PbSr₃₅Ba₁₈O₅₄ (P1) / r2SCAN / magnetization M 0.00 μB per atom
PtCuLa₄Ba₂O₁₀ (Cmmm) / r2SCAN (remark: the magnetic order is undecided) / magnetization M 0.06 μB per atom
ZnAg₂GeTe₄ (I4̄) / r2SCAN / magnetization M 0.00 μB per atom
C4H10ONBr (P21/c) / r2SCAN+rVV10 / magnetization M 0.00 μB per atom
HgBaO₂ (R3̄m) / HSE06+D3 / magnetization M 0.00 μB per atom
AgSbTe₂ (P4/mmm) / r2SCAN+rVV10 / magnetization M 0.00 μB per atom
GaCo₂Dy₂ (Immm) / revTPSS (remark: 4f moments left out; the magnetic order is undecided) / magnetization M 0.00 μB per atom
CuIr₂Sc₃ (P3̄m1) / r2SCAN / magnetization M 0.00 μB per atom
Bi8NiSi7O28 (P1) / r2SCAN / magnetization M 0.05 μB per atom
Bi2Ga2Te5 (P-3m1) / rev-vdW-DF2 / magnetization M 0.00 μB per atom
Fe₄SmLa₃O₁₂ (Pm) / r2SCAN+U (remark: 4f moments left out) / magnetization M 0.00 μB per atom
SnAlFe₆ (P4/mmm) / r2SCAN / magnetization M 1.90 μB per atom
Pb₂CdGd (P4/mmm) / r2SCAN / magnetization M 0.00 μB per atom
RhLaGe₃ (I4mm) / r2SCAN / magnetization M 0.00 μB per atom
Ti2TaMo2 (R-3m) / r2SCAN (remark: the magnetic order is undecided) / magnetization M 0.05 μB per atom
AuAsO₄ (C2/c) / r2SCAN / magnetization M 0.00 μB per atom